{"compound": "amorphous In-Ga-Zn oxide (In:Ga:Zn = 3:2:1)", "system": "O atom (of a hydroxyl; neighbours Ga at 2.05 Å (which has 6 O), In at 2.26 Å (5 O), In at 2.54 Å (5 O); H at 0.984 Å; 0.98 Å from the defect) at interstitial H (charge +1; as a hydroxyl; nearest metals Ga at 2.4 Å, In at 2.6 Å, Zn at 2.6 Å, Ga at 2.8 Å and In at 3.1 Å)", "method": "LAK ΔSCF on r2SCAN geometries", "remark": "a learned potential made the glass; without the cell's charged background, about 0.2 eV higher per unit of positive charge", "O 1s BE shift vs. mean O BE of the defect-free film [eV]": 1.35}
{"compound": "Si(110) with an overlayer of SiO2", "system": "O atom (bonded to 2 Si at 1.61 to 1.65 Å with an angle of 135°; 3.3 Å from the defect's centre; 0.5 Å into the amorphous SiO2 from the interface) at a Si dangling bond (backed by three Si, a centre of the Pb family) (charge 0; spin moment 1 μB; 1.0 Å into the Si from the interface) in a stack", "method": "HSE06 ΔSCF", "remark": "atoms' shifts narrowly missed their lab check; one small model of the interface; the mean of any spin-split line", "O 1s XPS peak shift toward higher binding energy from the average position inside the amorphous SiO2 before the defect is introduced [eV]": -1.00}
{"compound": "bare amorphous InGaZnO4", "system": "O atom (bonded to C, and to Zn of the surface) of intact adsorbed CO2, coverage 0.86 per nm²", "method": "PBEsol ΔSCF on r2SCAN+rVV10 geometries", "remark": "not checked against measurements; one small patch, and a learned potential made the glass; a bond of the surface opens", "O 1s core-level shift with respect to C-bound O in gaseous CO2 [eV]": -3.52}
{"compound": "beta-Ga2O3", "space_group": "C2/m", "system": "Pb on Ga's site, charge +1, on the Ga site with 6 O at 1.94 to 2.07 Å, atom: O with 2 Ga at 1.86 to 1.97 Å and 1 Pb at 2.11 Å, 2.1 Å from the defect", "method": "PBEsol ΔSCF on r2SCAN geometries", "remark": "such values missed their lab check", "O 1s binding energy shift with respect to the corresponding site in the pristine bulk [eV]": 0.52, "O 1s BE shift referenced to the mean over O sites in the pristine host [eV]": 0.30}
{"compound": "amorphous HfO2 on single-layer MoS2", "system": "O atom (bonded to 1 O at 1.46 Å and 3 Hf at 2.21 to 2.38 Å; 1.5 Å from the defect's centre; 2.7 Å into the amorphous HfO2 from the interface) at an O dangling bond (backed by two Hf) (charge +1; 1.8 Å into the amorphous HfO2 from the interface) in a stack", "method": "HSE06 ΔSCF on HSE06+D3(BJ) geometries", "remark": "atoms' shifts narrowly missed their lab check; one small model of the interface", "EB(O 1s, with defect) − EB(O 1s, same atom without defect) [eV]": 2.81}
{"compound": "Al2O3 film on the Al0.25Ga0.75N(0001) substrate", "system": "O atom (bonded to 3 Al at 1.77 to 1.85 Å; 1.1 Å into the amorphous Al2O3 from the interface at the N face (000-1) of Al0.25Ga0.75N) in a stack", "method": "r2SCAN ΔSCF on HSE06 geometries", "remark": "atoms' shifts narrowly missed their lab check; one small model of the interface; the glass has partly ordered", "ΔEB(O 1s) referenced to the average line position inside the a-Al2O3 layer [eV]": 0.43}
{"compound": "p(2×2)-O/Ir(111) (0.25 ML, fcc hollow)", "system": "O atom (bonded to 3 Ir of the surface) of adsorbed atomic O, areal coverage of 0.98 per square nanometer", "method": "RPBE ΔSCF on r2SCAN+rVV10 geometries", "remark": "not checked against measurements", "XPS chemical shift of O 1s vs. O bonded to 2 H in H2O(g) (adsorbate-free surface work function added) [eV]": -4.20}
{"compound": "amorphous SiO2 with an amorphous HfO2 overlayer", "system": "O atom (bonded to 1 H at 0.97 Å, 1 Si at 1.71 Å and 1 Hf at 2.21 Å; bonded to the added H; 0.9 Å into the amorphous SiO2 from the interface) at interstitial H (charge +1; 1.7 Å into the amorphous SiO2 from the interface) in a stack", "method": "PBEsol ΔSCF on HSE06 geometries", "remark": "atoms' shifts narrowly missed their lab check; one small model of the interface", "EB(O 1s, with defect) − EB(O 1s, same atom without defect) [eV]": 3.13, "O 1s core-level shift in the initial-state approximation, with respect to the same atom in the absence of the defect [eV]": 2.40, "core-hole screening contribution to the O 1s shift with respect to the same atom in the absence of the defect [eV]": 0.73}